Calculated properties

When an O atom (neighbours Ga at 1.87 Å (which has 5 O), In at 2.10 Å (5 O), In at 2.12 Å (4 O); 2.5 Å from the defect) at an O vacancy holding two H (charge 0; as two H on metals; the missing O was bonded to 3 In and 1 Zn; nearest metals Zn at 1.9 Å, In at 2.2 Å, In at 2.2 Å, In at 2.3 Å and Ga at 3.1 Å) in InGaZnO4 (amorphous, quench rate = 3 K/ps) is calculated with r2SCAN ΔSCF (remark: not checked against measurements; a learned potential made the glass), the O 1s chemical shift in binding energy, referenced to the average of all O sites in the defect-free film is -0.21 eV.